First-principles data

r2SCAN+rVV10 predicts that one W atom on free-standing monolayer h-BN with a 21.8° tilt boundary of pentagons and heptagons, with N-N bonds (remark: this method missed its lab check; the highest hop lies on one face, not in the crossing) has a relative energy of the permeation transition state (reference: isolated atom) of 0.37 eV, an energy change on moving one W atom from the bulk to the transition state for crossing the sheet of 8.73 eV and a transition-state energy of through-layer migration, adatom on the pristine layer as reference of 0.71 eV.
rev-vdW-DF2 on r2SCAN+rVV10 geometries predicts that Hf adatom on free-standing graphene with a H-passivated six-atom pore (one ring missing), one H on each of the 6 rim atoms (remark: the same calculation in r2SCAN+rVV10 missed its lab check) has a relative energy of the permeation transition state (reference: isolated atom) of -1.41 eV and a transition-state energy of through-layer migration, adatom on the pristine layer as reference of 0.21 eV.
HSE06+rVV10 on r2SCAN+rVV10 geometries gives a single K adatom on suspended graphene containing a divacancy with its 4 edge atoms alternately replaced by N and O (remark: the same calculation in r2SCAN+rVV10 missed its lab check; the top is a crossing of two electronic states) a relative energy of the permeation transition state (reference: isolated atom) of 1.54 eV and a transition-state energy of through-layer migration, adatom on the pristine layer as reference of 2.87 eV.
HSE06+rVV10 on r2SCAN+rVV10 geometries predicts that one yttrium atom on an unsupported 1H-MoS2 monolayer with two neighbouring sulfur vacancies on the upper side (remark: the same calculation in r2SCAN+rVV10 missed its lab check; the top is a crossing of two electronic states) has a relative energy of the permeation transition state (reference: isolated atom) of -1.58 eV and a transition-state energy of through-layer migration, adatom on the pristine layer as reference of 1.01 eV.
RPBE on r2SCAN+rVV10 geometries gives lone Ti atom on a substrate-free pristine 1T-PtSe2 single layer (remark: the same calculation in r2SCAN+rVV10 missed its lab check; may not be converged) a relative energy of the permeation transition state (reference: isolated atom) of -3.65 eV.
rev-vdW-DF2 on r2SCAN+rVV10 geometries gives one Ni atom on free-standing monolayer h-BN with a four-atom hole (one N and its three neighbours) whose 6 rim atoms each carry one H (remark: the same calculation in r2SCAN+rVV10 missed its lab check) a relative energy of the permeation transition state (reference: isolated atom) of -0.40 eV and a transition-state energy of through-layer migration, adatom on the pristine layer as reference of 0.71 eV.
rev-vdW-DF2 on r2SCAN+rVV10 geometries gives one Cr atom on a free-standing trigonal-prismatic (1H) MoS2 monolayer lacking one S atom in the upper face and the S atom directly beneath it (remark: the same calculation in r2SCAN+rVV10 missed its lab check; the top is a crossing of two electronic states) a relative energy of the permeation transition state (reference: isolated atom) of -0.39 eV and a transition-state energy of through-layer migration, adatom on the pristine layer as reference of 1.00 eV.
HSE06+rVV10 on r2SCAN+rVV10 geometries gives one Cr atom on a free-standing 1H-MoSe2 sheet missing one complete MoSe_6 trigonal prism (remark: the same calculation in r2SCAN+rVV10 missed its lab check; the empty opening is metastable) a relative energy of the permeation transition state (reference: isolated atom) of -3.56 eV and a transition-state energy of through-layer migration, adatom on the pristine layer as reference of -2.53 eV.
HSE06+rVV10 on r2SCAN+rVV10 geometries gives one Li atom on a free-standing trigonal-prismatic (1H) MoS2 monolayer lacking one S atom in the upper face and the S atom directly beneath it (remark: the same calculation in r2SCAN+rVV10 missed its lab check; the path crosses beside the opening) a relative energy of the permeation transition state (reference: isolated atom) of 1.80 eV and a transition-state energy of through-layer migration, adatom on the pristine layer as reference of 3.72 eV.
RPBE on r2SCAN+rVV10 geometries predicts that one iron atom on an unsupported, defect-free monolayer of 1H-WSe2 (remark: the same calculation in r2SCAN+rVV10 missed its lab check; the saddle is unconfirmed) has a relative energy of the permeation transition state (reference: isolated atom) of 0.06 eV.
r2SCAN+rVV10 predicts that one V atom on free-standing monolayer 1T-HfSe2 with two Se vacancies, one in each face and as close as they can be (remark: this method missed its lab check; the top is a crossing of two electronic states; the empty opening is metastable) has a relative energy of the permeation transition state (reference: isolated atom) of -2.52 eV, an energy change on moving one V atom from the bulk to the transition state for crossing the sheet of 2.39 eV and a transition-state energy of through-layer migration, adatom on the pristine layer as reference of 0.48 eV.
rev-vdW-DF2 on r2SCAN+rVV10 geometries gives one Mo atom on free-standing pristine monolayer GaS (remark: the same calculation in r2SCAN+rVV10 missed its lab check; the top is a crossing of two electronic states; the highest hop lies on one face, not in the crossing) a relative energy of the permeation transition state (reference: isolated atom) of -0.63 eV.